Relaxed structures from a DFT study of a free-standing 0.77 nm diameter [010] nanowire of Cu3Al (Pmmn); with the a axis shorter than b, 20 atoms per repeat

They can include metastable forms, forms that only their symmetry keeps from distorting, and reference structures, such as a clean host or a free molecule. Many lattices were held, and may come from another functional.

A wire (5 Al and 15 Cu atoms), relaxed in PBEsol:
20
Lattice="5.1371 0 0 0 18.3 0 0 -9.15 15.8483" pbc="T F F"
Al 2.569 5.534 5.36
Cu 0 5.562 5.471
Cu 1.26 3.51 6.049
Cu 3.878 3.51 6.049
Cu 1.285 7.557 6.148
Cu 3.852 7.557 6.148
Cu 1.273 1.535 7.57
Cu 3.864 1.535 7.57
Cu 1.284 5.602 7.649
Cu 3.853 5.602 7.649
Cu 2.569 3.576 8.123
Al 0 3.548 8.239
Cu 2.569 7.614 8.273
Al 0 7.728 8.284
Cu 0 1.541 9.728
Al 2.569 1.549 9.705
Cu 0 5.642 9.807
Al 2.569 5.62 9.876
Cu 1.27 3.589 10.392
Cu 3.867 3.589 10.392

A wire (5 Al and 15 Cu atoms), relaxed in r2SCAN:
20
Lattice="5.1371 0 0 0 18.3 0 0 -9.15 15.8483" pbc="T F F"
Al 2.569 5.529 5.358
Cu 0 5.569 5.46
Cu 1.258 3.511 6.056
Cu 3.88 3.511 6.056
Cu 1.293 7.564 6.154
Cu 3.844 7.564 6.154
Cu 1.268 1.508 7.573
Cu 3.869 1.508 7.573
Cu 1.281 5.616 7.647
Cu 3.856 5.616 7.647
Cu 2.569 3.568 8.126
Al 0 3.53 8.239
Cu 2.569 7.646 8.299
Al 0 7.778 8.278
Cu 0 1.524 9.728
Al 2.569 1.541 9.692
Cu 0 5.655 9.799
Al 2.569 5.606 9.863
Cu 1.262 3.578 10.392
Cu 3.875 3.578 10.392
